First-principles data

At the MACE-MPA-0 (machine-learned potential) level, tetragonal Mo₄CoPtNi₂ (P4/mmm, No. 123) shows a single-crystal elastic constant C44 of 132.4 GPa.